| Formula | Symmetry | Theory | Calculated bandgap [eV] |
|---|---|---|---|
| rhombohedral MnSnF6 | R-3 | HSE06 | 4.08 |
| YTaRu2 | P4/mmm | r2SCAN | 0.00 |
| cubic TiNiIrGa | F-43m | HSE06 | 1.06 |
| orthorhombic Sc4Hf2Zr | Immm | r2SCAN | 0.00 |